r2SCAN with HSE06 band edges run on monoclinic B4C (boron carbide) in Cm, No. 8, Cl-for-C substitution (ClC), 2a site, fractional coordinates 0.57, 0, 0.92, growth limit where the defect forms most readily (remark: further charges may be stable) finished: formation energy with Fermi level in mid gap = 7.64 eV
r²SCAN run on shandite-type Co3Sn2S2, (01-12)-oriented surface, CoSn2 termination above S and, on the other side, S termination above 2 Co finished: mean surface energy = 0.97 J/m², mean tensile surface stress averaged over directions = 0.3 N/m
r²SCAN run on WSb2O6 in P-1, (100) surface, ending in Sb over O and O finished: tensile surface stress averaged over directions = 0.1 N/m
r2SCAN with HSE06 band edges run on tetragonal LaVO4 in I41/amd, Si on V's site (remark: further charges may be stable) finished: unpaired electrons (charge 0) = 1, unpaired electrons (charge -1) = 0.00
r2SCAN with HSE06 band edges run on BaTi2F10 in C2/c, Ga on Ti's site, in the growth that favours it most finished: formation energy with Fermi level in mid gap = 1.04 eV
r²SCAN run on SnO (tin monoxide), Ag interstitial migration, tetragonal, 1+ charge state (remark: this method missed its lab check) finished: migration barrier (within the (0 0 1) plane) = 0.41 eV
r2SCAN+rVV10 run on CaAgBi in P63mc, (10-10) surface, ending in half a plane of Ca over AgBi finished: outer atoms move out from slab middle (Ca) = -0.52 Å
r2SCAN with HSE06 band edges run on dolomite calcium magnesium carbonate, Ca monovacancy (VCa), in the growth regime where the defect forms most readily finished: formation energy with Fermi level at valence band top (charge +2) = 3.22 eV, formation energy with Fermi level at valence band top (charge -1) = 4.82 eV, formation energy with Fermi level at valence band top (charge -2) = 7.59 eV